DFT results

With hybrid DFT (HSE06), we obtain for Ti substituting for Ga in zinc-blende GaP [No. 216] (charge -1, spin 1, about Td symmetry, nucleus: Ga with 4 P at 2.33 to 2.37 Å, 3.87 Å from the atom with the most spin, mean of 12 alike) (remark: the isotropic part lacks core polarization) an isotropic hyperfine parameter a(⁶⁹Ga) of 59.9 MHz and an anisotropic part (A∥ − a$_{iso}$)/2 of the ⁶⁹Ga hyperfine interaction of 1.43 MHz.
Calculations on Mo in an interstitial position in wurtzite GaN [No. 186] (charge +1, spin 1/2, about C3v symmetry, nucleus: Ga with 4 N at 1.82 to 2.20 Å and 1 Mo at 2.30 Å, 2.3 Å from the atom with the most spin, mean of 3 alike) with PBEsol on HSE06 geometries (remark: the isotropic part lacks core polarization) yield an isotropic hyperfine parameter a(⁶⁹Ga) of -56.0 MHz and an anisotropic part (A∥ − a$_{iso}$)/2 of the ⁶⁹Ga hyperfine interaction of 1.98 MHz.
With hybrid DFT (HSE06), we obtain for Pd substituting for Ga in monoclinic Ga$_{2}$O$_{3}$ (charge 0, spin 1/2, on the Ga site with 6 O at a mean 2.00 Å, about C1 symmetry, nucleus: Ga with 6 O at 1.89 to 2.10 Å, 3.08 Å from the atom with the most spin) (remark: the isotropic part lacks core polarization) an isotropic hyperfine parameter a(⁶⁹Ga) of -23.3 MHz and an anisotropic part (A∥ − a$_{iso}$)/2 of the ⁶⁹Ga hyperfine interaction of 0.60 MHz.